Calculated properties

Compound, Space group, System, Method, Remark, Result
MgZn5O6, P3m1, -, PBEsol+D3(BJ), -, theoretical largest gap near EF 1.148 eV; theoretical gap between the highest occupied and lowest unoccupied levels 1.148 eV
delta′-dititanium nitride, -, "(001) slab, 6.6 Å thick film", r2SCAN meta-GGA, -, DOS within ~0.2 eV of EF 0.570 states/eV per atom
W2MoTaN4, P3m1, "(11-20) slab, 4.3 Å thick film", r2SCAN meta-GGA, -, work function φ 4.13 eV
TiCrN2, P4/mmm, "(110) slab, 8.3 Å thick film", DFT (PBEsol), -, work function φ 3.42 eV
SbBN2, P-3m1, "S atom occupying a N lattice site (next to 3 B), 1/16 substitution", rev-vdW-DF2, "doubtful: the moment doesn't fit the electron count, so bands are partly filled on this k-mesh", M_tot per cell 0.875 μ_B; largest local spin magnetic moment μ_spin 0.143 μ_B
Ti5VN6, C2/m, "(100) slab, 6.3 Å thick film", DFT (PBEsol), -, E_surf 1.35 J/m²
ordered Hf0.5Ti0.5N, P-6m2, -, SevenNet-0 (machine-learned potential), -, enthalpy of formation -1.72 eV/atom
ordered InSb0.25As0.75, P-43m, -, DFT (PBE), -, crystal density 5.389 g cm⁻³; mean NN distance 2.708 angstrom; lattice parameter a 6.285 angstrom; average distance between As and its 4 nearest neighbours 2.694 angstrom; average distance between Sb and its 4 nearest neighbours 2.808 angstrom